formula	space group	system	theory	vdW-corrected r2SCAN phonon thermal conductivity κ$_{ph}$ in the direction of best heat conduction at 300 K [W/m·K]	lattice thermal conductivity anisotropy κ$_{max}$/κ$_{min}$ at 300 K (dispersion-corrected r2SCAN)	average LTC at 300 K excluding isotope scattering, from r2SCAN Boltzmann transport calculations [W/m·K]	mode-averaged phonon linewidth normalized by frequency at 300 K in r2SCAN with van der Waals corrections [%]	proportion of heat-carrying phonon scattering due to four-phonon interactions in an r2SCAN BTE calculation at 300 K [%]	phonon MFP at 50% of cumulative κ$_{L}$ at 300 K from the Boltzmann transport equation with r2SCAN [nm]
PtZrSe$_{4}$	R$\bar{3}$m	temperature: 300	r2SCAN+rVV10	31.4	21.3	22.36	1.2	8	108.9